{"formula": "hexagonal ZnHgS2", "sg": "P63mc", "case": "uniaxial [11-20] strain of +0.8%", "xc": "WC", "lowest optical phonon frequency at Γ (imaginary shown as negative) [1/cm]": 19.38}
{"formula": "anatase TiO2", "xc": "DFT (PBEsol)", "lowest optical phonon frequency at Γ (imaginary shown as negative) [1/cm]": 139.7, "mean high-frequency relative permittivity": 6.715, "direction-averaged n(0)": 2.591, "double refraction (n_e − n_o)": -0.113, "measured": "electronic permittivity = 6.25 (anatase, single crystal, from square of refractive index), refractive index = 2.6 (anatase, at 589 nm, natural mineral), size of the birefringence = 0.07 (anatase, single crystal, at 589 nm)"}
{"formula": "cubic WO3", "sg": "Pm-3m", "case": "uniaxial [001] strain of +2%", "xc": "MACE-MPA-0 (machine-learned potential)", "lowest optical phonon frequency at Γ (imaginary shown as negative) [1/cm]": -229.9}
{"formula": "rhombohedral HfMg2GeO6", "sg": "R3", "xc": "SevenNet-l3i5 (machine-learned potential)", "lowest optical phonon frequency at Γ (imaginary shown as negative) [1/cm]": 145.1}
{"formula": "trigonal CrWS2Se2", "sg": "P3m1", "xc": "PBE+D3(BJ)", "lowest optical phonon frequency at Γ (imaginary shown as negative) [1/cm]": 31.49}
{"formula": "monoclinic SiSn", "sg": "C2/c", "xc": "GFN1-xTB (tight binding)", "lowest optical phonon frequency at Γ (imaginary shown as negative) [1/cm]": 19.07}
{"formula": "monoclinic ZnCd3Se4", "sg": "Pm", "xc": "Stillinger-Weber (force field)", "lowest optical phonon frequency at Γ (imaginary shown as negative) [1/cm]": 72.78}
{"formula": "trigonal Ga2InBiO6", "sg": "P-3m1", "xc": "DFT (LDA)", "lowest optical phonon frequency at Γ (imaginary shown as negative) [1/cm]": 61.80}